First-principles data

Crystal  Space group  System  Functional  Remark  Result
IrSi  Pnma  interstitial argon, most stable site, Ar next to 4 Ir and 5 Si, host Si/Ir displaced off the lattice sites, Ar taken from Ar gas  PBEsol on rescaled r2SCAN geometries  not checked against measurements; the small cell strains the interstitial, raising its energy  E_sol (no ZPE) 8.02 eV; dissolution energy with r2SCAN zero-point correction 8.07 eV
antipolar Pbca polymorph of HfO2 containing 6.25% lanthanum in its cation sublattice and 3.12% hydrogen in its anion sublattice  -  zero stress, one Hf30La2O62H2 special quasirandom structure (SQS)  DFT-PBEsol  not checked against measurements  E − E_Pca2_1 -9.8 meV per formula unit
amorphous HfO2 with 6.7 OH per nm², then modified (added HCl: 0.8 per nm²)  -  recoil ejection of H2O from the surface, 1.19 nm² cell, 0 K, one simulation of a 1.911 eV kick along the outward normal to the whole H2O unit, which is anchored by 1 O-Hf bond and whose O sits 0.73 Å below the top atom  r2SCAN molecular dynamics  may be off, as the trajectory didn't conserve energy well; a learned potential made the glass  H2O center-of-mass kinetic energy along the surface normal at 11.8 fs 1.41 eV; H2O center-of-mass kinetic energy along the surface normal at 26.8 fs 0.84 eV; H2O center-of-mass kinetic energy along the surface normal at 46.3 fs 0.52 eV; H2O center-of-mass kinetic energy along the surface normal at 68.8 fs 0.36 eV; H2O center-of-mass kinetic energy along the surface normal at 95.8 fs 0.27 eV; H2O center-of-mass kinetic energy along the surface normal at 127.3 fs 0.21 eV
wurtzite GaN  P6_3mc  interstitial platinum, charge +3, spin 1/2, about C1 symmetry, nucleus: Pt with 6 N at 2.05 to 2.40 Å and 4 Ga at 2.40 to 2.71 Å, part of the defect and with the most spin  r2SCAN on HSE06 geometries  transition-metal guests' couplings missed their lab check; this charge is never the stable one; much of the isotropic part may be the PAW potential's error; the orbital term is left out, and may be large; in a test radical the isotropic part was over 25% off the all-electron value  A_iso(¹⁹⁵Pt) 415 MHz
alpha-quartz SiO2  -  carbon replacing silicon complexed with magnesium replacing silicon, charge-state-specific ground-state geometry  DFT-r2SCAN  not checked against measurements  double acceptor level (−2/−1) above Ev 2.47 eV; pressure coefficient of ε(-1/-2) − EV -111 meV/GPa; pressure coefficient of the energy separation from the (-1/-2) level up to the CBM 204 meV/GPa
dissociation of adsorbed SiH2I2 into adsorbed SiH2I and I on Ni/Si-terminated NiSi(111) with 6.9 preadsorbed Cl atoms per nm²  -  periodic surface cell of 1.16 square nanometres  optB88-vdW//rev-vdW-DF2  not checked against measurements; it may split as it lands  energy of reaction with all species adsorbed separately -0.16 eV
gas-phase dissociative electron attachment e⁻ + Sc(vinyl)3 → Sc(vinyl)2⁻ (rearranged) + C2H3  -  -  CCSD(T)//ωB97X-D3(BJ)  not checked against measurements; spin-contaminated  reaction threshold energy from thermochemistry at 0 K 3.14 eV
bare β-Ga2O3(010)  -  ordered monolayer of the amine C4H11N (R-NH2 → RNH2*, R = butyl), 2.91 molecules per nm², 2 per cell  optB88-vdW on rev-vdW-DF2 geometries  not checked against measurements; the uncoated surface has a lower, rebuilt form; includes a rearrangement of the surface  SAM formation energy per molecule vs the unfunctionalized surface and gas-phase precursor (negative if exothermic) -2.21 eV
sinoite (Si2N2O)  -  aluminum replacing silicon complexed with fluorine replacing oxygen, charge -1, spin 1/2, about C1 symmetry, nucleus: O with 2 Si at 1.62 to 1.63 Å, 3.9 Å from the atom with the most spin  DFT-HSE06  this charge is never the stable one  Np↑ − Np↓ in the atom's PAW sphere 0.002 electrons
clean α-MoO3(010) surface  -  ligand transfer O* + WOF4 → O-WOF3* + F*, which hands F to a top Mo atom (originally bonded to 6 O), in-plane supercell area: 1.29 nm2  r2SCAN+rVV10  not checked against measurements; a higher saddle may lie on the way; a lower path may exist; the slab may be too thin  barrier height measured from the adsorbed state 1.05 eV; transition-state energy relative to the separated reactants 0.37 eV; activation energy of the reverse reaction 0.25 eV; overall energy barrier (largest energy rise from any state to any later state) 1.05 eV
a-In–Ga–Zn–O with cation ratio In:Ga:Zn = 3:2:1  -  O atom (bonded to 2 In, 1 Ga and 1 Zn at 1.94 to 2.53 Å), defect-free, melt-quenched sample 7  HSE06 on r2SCAN geometries  such values missed their lab check; a learned potential made the glass  electric quadrupole coupling constant C_Q of the O-17 nucleus 3.39 MHz
MgZn3Se4  P-43m  Rh on Zn's site, an ordered alloy  DFT-HSE06  -  zero-phonon line energy E_ZPL for capture of a hole by the defect with charge -1 2.07 eV; relaxation energy for hole capture in charge state -1 0.37 eV; mean energy of the phonons coupled to hole capture by a centre of charge -1 20 meV; lower bound on the HR factor for hole capture at charge -1 18.3; classical barrier for nonradiative hole capture in charge state -1 1.96 eV; luminescence band maximum for radiative capture of a hole by the defect with charge -1 1.70 eV